Li2MgZrSe4 (#10) by DFT-PBEsol => me* 0.32 m₀
YMn3AlGa3O12 (#148) by DFT-PBEsol (remark: not the ground state; doubtful) => me* 1.49 m₀
Sr4SbAsBr2 (#119) by SOGGA => me* 0.35 m₀
In2SeS (#186), free-standing 2D crystal, number of layers: 4 by HSE06+D3 => me* 0.19 m₀
InSbTe3 (#62), free-standing 2D crystal, number of layers: 2 by HISS => me* 0.31 m₀
NiO2 (nickel dioxide) (#166) by r2SCAN+D3(BJ) => me* 0.89 m₀
BaScAgS2Se (#63) by r2SCAN+rVV10 => me* 0.94 m₀
Ba5SrS5O (#8) by DFT-r2SCAN (remark: doubtful) => me* 0.49 m₀
Na3LiO4 (#8) by TASK => me* 1.34 m₀
NaAlPo2 (#140) by DFT-HSE06 => me* 0.23 m₀
ZrSe2 (zirconium diselenide) (#186) by rev-vdW-DF2 => me* 0.52 m₀
KPtO6I (P312) by MS-PBEl (remark: doubtful) => me* 2.42 m₀
Y2Cu2O2SeS (#74) by DFT-HSE06 => me* 0.30 m₀
SrCdAsI (#166), free-standing 2D crystal, 1-layer by r2SCAN+D3(BJ) => me* 0.11 m₀
Cu2HgSiSSe3 (#8) by r2SCAN+D3(BJ)+SOC => me* 0.09 m₀
Sr3CoC3P3 (#176) by DFT-PBEsol (remark: doubtful: the gap is so narrow that the bands may be inverted) => me* 0.49 m₀
LiN3 (lithium azide) (#12) by DFT-PBEsol => me* 1.38 m₀
Pb2CdS3 (#71) by MGGAC (remark: doubtful) => me* 0.28 m₀
SrMg5SeS5 (#1) by DFT-r2SCAN => me* 0.45 m₀
rock-salt barium oxide by vdW-DF-C09 => me* 0.47 m₀ [lab value: BaO (phase not stated): electron mass 0.59 m_e (600 K, Hall mobility)]
TlHCl2 (#11) by rVV10 => me* 0.52 m₀
LuOBr (lutetium oxybromide) (#166), free-standing 2D crystal, 1-layer by r2SCAN+D4 => me* 0.90 m₀
ZnAlSbTe (#160) by HSE12 => me* 0.15 m₀
Sr3VPO8 (#160) by DFT-r2SCAN (remark: doubtful) => me* 5.88 m₀